Crystal, Symmetry, Theory, Result
Ca7Ge3N2, "Cmmm, no. 65", r²SCAN, colour CIELAB (L*) 67; colour CIELAB (a*) -1; colour CIELAB (b*) -2; colour CIELAB (C*) 2
SnPd4Ca2Sb3, "P-4m2, no. 115", r²SCAN, mean Bader basin volume (Ca) 15.2 Å³; mean Bader basin volume (Pd) 22.8 Å³; mean Bader basin volume (Sn) 23.5 Å³; mean Bader basin volume (Sb) 26.3 Å³
SnPt2Tm, "P63/mmc, no. 194", r²SCAN, reflectance (450 nm) 32 %; reflectance (550 nm) 44 %; reflectance (633 nm) 56 %; reflectance (650 nm) 56 %
Sc2PtGa3, Pmm2, r²SCAN, mean Bader basin volume (Sc) 11.3 Å³; mean Bader basin volume (Pt) 24.7 Å³; mean Bader basin volume (Ga) 19.4 Å³
Na3K3N2O8, "Pbcn, no. 60", r²SCAN, mean Bader basin volume (K) 18.3 Å³; mean Bader basin volume (Na) 8.1 Å³; mean Bader basin volume (N) 4.1 Å³; mean Bader basin volume (O) 14.4 Å³
VS3, P21/m, r2SCAN+rVV10, hole density of states mass 2.2 m_e; effective density of valence states at 300 K 8e+19 per cm³; distance to the next valence band of its spin 0.28 eV
CuNi5Ti2, "I4/mmm, no. 139", r²SCAN, unscreened plasma energy of free electrons 2.64 eV; lowest plasmon 13.11 eV; sunlight absorbed by an opaque piece 39 %; daylight through a 10 nm film 9 %; width of hyperbolic range 0.00 eV; mean interband ε2 from 800 to 2500 nm 23
Sc3RuZn2, Cmmm, r²SCAN, states at the Fermi level per eV per atom of its element (Sc 3d) 0.52; states at the Fermi level per eV per atom of its element (Ru 4d) 0.23; states at the Fermi level per eV per atom of its element (Zn 3d) 0.011
C10H16N2O4, "P21, no. 4", r2SCAN+rVV10 shifted to the HSE06 gap, refractive index at long wavelengths 1.65; electronic permittivity 2.71; refractive index at 589 nm 1.67; birefringence at long wavelengths 0.097; birefringence at 589 nm 0.108; Abbe number 33
ZrPtAl2, Pnma, r²SCAN, mean Bader charge (Zr) 1.43 e; mean Bader charge (Pt) -3.19 e; mean Bader charge (Al) 0.88 e
Rb2HgTiS4, Fddd, r2SCAN+rVV10, electron density of states mass 6.2 m_e; effective density of conduction states at 300 K 3.9e+20 per cm³; distance to the next conduction band 0.00 eV; hole mass 1.2 m_e; hole density of states mass 2.3 m_e; effective density of valence states at 300 K 8.6e+19 per cm³
PdNa2F5, "C2/m, no. 12", r2SCAN shifted to the HSE06 gap, refractive index at 589 nm (at 51° from a) 1.54; refractive index at 589 nm (at 15° from c) 1.57; refractive index at 589 nm (along b) 2.86
InScSr, "P63/mmc, no. 194", r²SCAN, absorption of a small sphere in water (400 to 700 nm) 22 μm²/μm³; absorption of a small sphere in water (700 to 1350 nm) 5.1 μm²/μm³
Sn2SbO6, "P42/mnm, no. 136", r²SCAN, width of hyperbolic range 0.00 eV; mean interband ε2 from 800 to 2500 nm 1.5
GaAgZr2, "Fm-3m, no. 225", r²SCAN, absorption of a small sphere in water (400 to 700 nm) 16 μm²/μm³; absorption of a small sphere in water (700 to 1350 nm) 4.6 μm²/μm³
GaLaOS2, "Pbcm, no. 57", r²SCAN, bulk modulus 85 GPa